Simulation summary

ωB97X-D3(BJ) predicts that the abstraction reaction NbI5 + SiCl3 → NbI4 + SiCl3I in the gas phase has a Hirshfeld charge of Nb in the first product of 0.40 e, a new Si–I bond length in the second product of 2.39 Å, a Mayer bond order of the new Si-I bond in the second product of 1.24 and a Hirshfeld atomic charge of Si in the second reaction product of 0.29 e.